[DFT-r2SCAN] Sc₂TiPd₅ [Pbam]: real permittivity ε′ at 633 nm = 3.3, imaginary part of the dielectric constant at a wavelength of 633 nm = 17
[DFT-r2SCAN] BaMg₄Ga [Pmma]: real permittivity ε′ at 633 nm = -8.5, imaginary part of the dielectric constant at a wavelength of 633 nm = 28
[DFT-r2SCAN] MoPd2Zn [P4/mmm]: real permittivity ε′ at 633 nm = -3.7, imaginary part of the dielectric constant at a wavelength of 633 nm = 25
[DFT-r2SCAN] Ag₆GeO₄(SeO₄) [I4₁/amd]: real permittivity ε′ at 633 nm = 6.5, imaginary part of the dielectric constant at a wavelength of 633 nm = 1.1
[DFT-r2SCAN] Cu₅Au₆Zn [Immm]: real permittivity ε′ at 633 nm = -11, imaginary part of the dielectric constant at a wavelength of 633 nm = 5.3
[DFT-r2SCAN] LaIrPH [P4/nmm]: real permittivity ε′ at 633 nm = 6.5, imaginary part of the dielectric constant at a wavelength of 633 nm = 16
[DFT-r2SCAN] C40 VGe₂ [P6₄22]: real permittivity ε′ at 633 nm = 7.9, imaginary part of the dielectric constant at a wavelength of 633 nm = 28
[DFT-r2SCAN] Fe3Si [Immm]: real permittivity ε′ at 633 nm = -2.5, imaginary part of the dielectric constant at a wavelength of 633 nm = 20
[DFT-r2SCAN] Y₄Pt₅Cu [C2/m]: real permittivity ε′ at 633 nm = 0.53, imaginary part of the dielectric constant at a wavelength of 633 nm = 15
[DFT-r2SCAN] Mg₃Pt [P6₃cm]: real permittivity ε′ at 633 nm = -8.6, imaginary part of the dielectric constant at a wavelength of 633 nm = 15
[DFT-r2SCAN] Au3Zn2Al2 [C2/m]: real permittivity ε′ at 633 nm = -10, imaginary part of the dielectric constant at a wavelength of 633 nm = 18
[DFT-r2SCAN] Zr₂Ni [Pnma]: real permittivity ε′ at 633 nm = 2.7, imaginary part of the dielectric constant at a wavelength of 633 nm = 21
[DFT-r2SCAN] RhPtAuIn [F4̄3m]: real permittivity ε′ at 633 nm = -2.7, imaginary part of the dielectric constant at a wavelength of 633 nm = 19
[DFT-r2SCAN] CaY₂Mg₃ [P4/mmm]: real permittivity ε′ at 633 nm = -3.7, imaginary part of the dielectric constant at a wavelength of 633 nm = 14
[DFT-r2SCAN] CuAg₄In [P4/mmm]: real permittivity ε′ at 633 nm = -14, imaginary part of the dielectric constant at a wavelength of 633 nm = 12
[DFT-r2SCAN] Hf₃C₂S [P6₃/mmc]: real permittivity ε′ at 633 nm = 0.44, imaginary part of the dielectric constant at a wavelength of 633 nm = 16